Calculated properties

a-InGaZnO (In:Ga:Zn = 5:1:6), 90 O atoms, undefected host, quenched structure no. 6 by r2SCAN (remark: not checked against measurements; a learned potential made the glass) => standard deviation over atoms of the initial-state O 1s shift 0.31 eV, lowest initial-state O 1s binding-energy shift (relative to their mean) -0.68 eV, highest initial-state O 1s binding-energy shift (relative to their mean) 0.93 eV